DFT results

With PBEsol, we obtain for Cd2SSe [P3m1] (P3m1 order with 50% unlike pairs) a cell volume per atom of 26.5 A^3/atom.
Calculations on Ni2GeSi [P21/m] (at 8 GPa) with RPBE yield a cell volume per atom of 12.7 A^3/atom.
With AM05, we obtain for Pt2Co2SiGe3 [Pm, no. 6] a DOS within ~0.2 eV of E_F of 0.230 states/eV per atom.
Calculations on VNbTe4 [P-6m2, no. 187] with MACE-MPA-0 (machine-learned potential) (remark: doubtful: it includes the strain energy of another functional's geometry) yield an enthalpy of formation of -0.37 eV/atom.
With PBE, we obtain for In3PAsSb [Imm2, no. 44] (+1.5% biaxial strain in the (001) plane) a unit cell dimension a of 4.491 Å, a b-axis length of 4.491 Å, a unit-cell parameter c of 18.35 Å, a density ρ of 5.135 g/cm^3, a mean distance to the closest neighbouring atom of 2.688 Å and a d_min(As–first shell) of 2.694 Å.
With LDA+U, we obtain for EuZn2Sb2 [P-3m1, no. 164] (at 6 GPa) (remark: doubtful) a DOS within ~0.2 eV of E_F of 0.099 states/eV per atom and a spin polarisation in the vicinity of the Fermi level of 27.77 %.
With PET-MAD-S 1.6 (machine-learned potential), we obtain for TaNb3N4 [R-3m] (at 2.5 GPa) a cell volume per atom of 10.7 A^3/atom.
Calculations on alpha-quartz GeO2 [P3221] with r2SCAN+D3(BJ) yield a calculated band gap E_g of 3.85 eV. Measurements on GeO2 (P3221) find a band gap of 6.6 eV (hexagonal, quartz type).
Calculations on BaSnO2S [P4/mmm, no. 123] with MACE-MPA-0 (machine-learned potential) yield a bulk modulus of 72 GPa.
With HSE06@PBE, we obtain for KMgYN2 [P-4m2, no. 115] (at 1 GPa) a calculated direct band gap of 2.699 eV.
With r2SCAN+rVV10, we obtain for Pb2TeS [Fmmm] a DOS within ~0.2 eV of E_F of 0.172 states/eV per atom.
Calculations on In3GaSe3S [P3m1, no. 156] (at 1 GPa) with r2SCAN+D3(BJ) yield a unit cell dimension a of 3.885 Å, a unit-cell parameter c of 16.31 Å, a density ρ of 5.319 g/cm^3, a mean distance to the closest neighbouring atom of 2.557 Å, a d_min(Ga–first shell) of 2.496 Å and a largest Ga–ligand distance in the first coordination shell of 2.600 Å.
With LDA (VWN), we obtain for ZrTi2N3 [I4/mmm, no. 139] (+2% biaxial strain in the (001) plane, other dimensions held) a DOS within ~0.2 eV of E_F of 0.402 states/eV per atom.
Calculations on KLiNb2O6 [C2, no. 5] (+0.8% biaxial strain in the (001) plane) with r²SCAN yield a unit cell dimension a of 5.307 Å, a b-axis length of 9.700 Å, a unit-cell parameter c of 5.475 Å, a density ρ of 3.865 g/cm^3, a mean distance to the closest neighbouring atom of 2.024 Å and a d_min(Nb–first shell) of 1.930 Å.
With PBE, we obtain for Ta5Co4P4 [I4/m, no. 87] a magnetization M of 0.00 μ_B/atom.
Calculations on Au4C3 [R-3m, no. 166] with PET-OMat-S (machine-learned potential) (remark: doubtful: it relaxed to a cell whose proportions differ from the given one's by over 8%; without LO-TO splitting) yield a highest Γ-point phonon frequency of 498 cm⁻¹.